At the rev-vdW-DF2 level, the band of the bend of OH bonded to Si (mixed with the motion of the slab's own bonds; the lower in wavenumber of 2 such; one mode per cell) at the reacting site before the step O-SiH2I* + H2O → O-SiH2(OH)* + HI (earlier: SiH2I2 binds at O-H and loses I as HI) on α-cristobalite SiO2(101) with 4.9 single silanols per nm² (1.6 nm² cell) (remark: such values missed their lab check in r2SCAN+rVV10; less sure, as it couples to atoms that were held) shows a harmonic frequency of 819 cm-1. According to a collision-limit estimate on r2SCAN-D4//PBE0-D3(BJ), the gas-phase reaction Si(GeH3)(OMe)3 → Si(OMe)3 + GeH3 (remark: not checked against measurements) has an upper-bound log10 k(p→∞) at 200 °C, with k in s⁻¹ of -14.8, an upper-bound log10 k(p→∞) at 300 °C, with k in s⁻¹ of -9.0 and an upper-bound log10 k(p→∞) at 400 °C, with k in s⁻¹ of -5.0. According to harmonic transition-state theory on RPBE//rev-vdW-DF2, the reaction Ta(CH2)* → Ta* + CH2* on Si-terminated TaSi2(10-12) (remark: the barrier may be too low, as DFT didn't follow the whole path) has a log10 kf(200 °C) in s⁻¹ of -1.2, a log10 kf(300 °C) in s⁻¹ of 1.3 and a log10 kf(400 °C) in s⁻¹ of 3.0. According to rev-vdW-DF2, the splitting of surface-bound BO into adsorbed boron and oxygen atoms on Al-terminated RuAl(100) has a stretched B-O bond length in the TS geometry (bond breaking) of 2.43 Å, a ν_imag of the transition state (magnitude, slab frozen) of 157 cm-1, a Bader charge on the adsorbate in the transition state (net) of -2.85 e and an E_ZPE(TS) − E_ZPE(IS) of -0.05 eV. At the rev-vdW-DF2 level, the reaction MoO2Br2* → MoOBr2* + O* on Mo(110) precovered with 5.3 H per nm² (1.12 nm² cell) (remark: this method missed its lab check on clean surfaces' barriers; the barrier may be too high, as the path starts above the reactants' lowest state) shows an apparent activation energy relative to the gas-phase reactant of -4.71 eV and a difference in gas-referenced transition-state energy between the covered and clean surfaces (covered − clean) of 0.37 eV. According to r²SCAN, an O atom (bonded to 1 In, 1 Ga and 2 Zn; 2.84 Å from the defect) at an O vacancy (charge +2; the missing O was bonded to 1 In, 1 Ga and 2 Zn; nearest metals Zn at 2.4 Å, In at 2.5 Å, Zn at 2.7 Å, Zn at 2.9 Å and Ga at 3.0 Å) in a-InGaZnO (In:Ga:Zn = 1:1:2) (remark: such values missed their lab check; a learned potential made the glass; includes a lasting rearrangement of the glass; the sign means little, as η is near 1) has a ¹⁷O quadrupole coupling constant (C_Q) of 3.46 MHz and an electric field gradient asymmetry parameter of 0.94. According to scalar-relativistic r2SCAN, an isolated pair of neutral Ag and Cs atoms (lowest electronic state found, the interaction energy over the bare nuclei's repulsion) (remark: not checked against measurements) has an interatomic screening function at 0.35 Å separation of 0.0884, an interatomic screening function at 0.4 Å separation of 0.0704, an interatomic screening function at 0.45 Å separation of 0.0573, an interatomic screening function at 0.5 Å separation of 0.0472, an interatomic screening function at 0.6 Å separation of 0.0319 and an interatomic screening function at 0.7 Å separation of 0.0217. According to B2GP-PLYP-D3(BJ)//ωB97X-D3(BJ), the gas-phase dissociative ionization e⁻ + MgH(NHMe) → MgH⁺ + NHMe + 2 e⁻ (remark: not checked against measurements) has a 0 K thermochemical limit for the reaction of 10.16 eV.